Simulation summary

Crystal	Symmetry	System	Functional	Remark	Result	experimental value
Hf$_{3}$Cu$_{4}$Ge$_{2}$	P$\bar{6}$2m	uniaxial strain ∥ [11$\bar{2}$0]: +2.4%	PET-OMat-S (machine-learned potential)	-	volume 15.8 Å^3/atom	-
ZrTaSiN	R3m	-	DFT (LDA)	-	volume 14.1 Å^3/atom	-
PbCl$_{2}$ (lead chloride)	P4$_{2}$/mnm	-	DFT-PBEsol	-	calculated electronic band gap 2.90 eV	PbCl2 (orthorhombic, Pnma): band gap 4.88 eV (298 K)
Fe2AsBr	P-6m2	at 5 GPa	DFT-PBEsol	-	net spin moment 0.93 μB/atom	-
AgPd	P3m1	(11$\bar{2}$0)-plane biaxial strain: +2.4%	AM05	-	electronic density of states near the Fermi level (within about 0.2 eV) 0.721 states/eV per atom; Fermi-surface average of v$_{F}$ 4.448 10⁵ m/s; E(ε) − E(0) 12.99 meV/atom; half-trace of the in-plane stress tensor (compression negative) 5.430 GPa	-
GeSiS$_{4}$	I$\bar{4}$	(001)-plane biaxial strain: -1%	DFT-PBEsol	-	length of lattice vector a 5.488 Å; lattice constant c 8.893 Å; crystallographic density D$_{x}$ 2.839 g/cm³; average nearest-neighbor distance ⟨d$_{NN}$⟩ 2.151 Å; d$_{min}$(Si–first shell) 2.134 Å; longest center-to-vertex distance in the Si coordination polyhedron 2.134 Å	-
Ni$_{7}$Ru	Fm$\bar{3}$m	-	DFT-r2SCAN	doubtful	volume 11.1 Å^3/atom	-
Al$_{4}$Sb$_{3}$P	P$\bar{4}$3m	uniaxial strain ∥ [111]: +1%	GW (G₀W₀@PBE)	-	calculated lowest direct band-gap energy E$_{dir}$ 1.389 eV	-